DFT results

Q: What does PET-OMAD-S (machine-learned potential) give for SrAg2SnSi (I4mm)?
A: The softest optical mode frequency at q = 0 (negative if unstable) is 46.63 cm-1.

Task: estimate the DFT (PBEsol) result for Mg$_{5}$S$_{4}$Te (I$\bar{4}$m2).
Answer: softest optical mode frequency at q = 0 (negative if unstable) 47.63 cm-1, average ε$_{∞}$ 4.521, static refractive index n(0) averaged over directions 2.126 and birefringence n$_{∥}$ − n$_{⊥}$ relative to the optic axis -0.004

Task: estimate the DFT (r2SCAN) result for B7As2Sb5 (R3m).
Answer: softest optical mode frequency at q = 0 (negative if unstable) 56.41 cm-1

Q: What does DFT (PBEsol) give for the Ru-Cu compound Ru$_{2}$Cu$_{3}$ (I4/mmm)?
A: The softest optical mode frequency at q = 0 (negative if unstable) is 91.79 cm-1, the phonon-induced electrical resistivity parallel to the basal plane at 300 K is 15.63 μΩ cm, the phonon-limited resistivity along the c axis at 300 K is 69.89 μΩ cm, the electron-phonon coupling constant λ is 0.797 and the electron MFP at 300 K is 3.255 nm.

Task: estimate the DFT (r2SCAN) result for wurtzite beryllium sulphide (+1.5% (11$\bar{2}$0) biaxial strain, out-of-plane dimension fixed).
Answer: softest optical mode frequency at q = 0 (negative if unstable) 166.3 cm-1

Q: What does rVV10 give for SiHF$_{3}$ (trifluorosilane) (Cmc2$_{1}$) (under 6 GPa)?
A: The softest optical mode frequency at q = 0 (negative if unstable) is 85.71 cm-1.

Q: What does DFT (PBEsol) give for lanthanum copper nitride (LaCuN) (P4/nmm)?
A: The softest optical mode frequency at q = 0 (negative if unstable) is 31.98 cm-1.

Q: What does DFT (PBEsol) give for In$_{5}$NP$_{2}$As$_{2}$ (R3m) (under 2 GPa)?
A: The softest optical mode frequency at q = 0 (negative if unstable) is 28.90 cm-1.

Q: What does BEEF-vdW give for the La-Hf-Ni compound LaHf$_{2}$Ni (P4/mmm)?
A: The softest optical mode frequency at q = 0 (negative if unstable) is 52.38 cm-1.

Q: What does DFT (r2SCAN) give for ZrAl3-type Pd3In (I4/mmm) (-1% uniaxial strain along [001])?
A: The softest optical mode frequency at q = 0 (negative if unstable) is 102.5 cm-1.

Q: What does PET-OMat-S (machine-learned potential) give for B20 RuGe (P2$_{1}$3) (+2% uniaxial deformation along [111])?
A: The softest optical mode frequency at q = 0 (negative if unstable) is 102.7 cm-1.

Task: estimate the MACE-MPA-0 (machine-learned potential) result for Heusler MnCo$_{2}$Si (Fm$\bar{3}$m) ((110) plane strained biaxially by +4.5%).
Answer: softest optical mode frequency at q = 0 (negative if unstable) 156.6 cm-1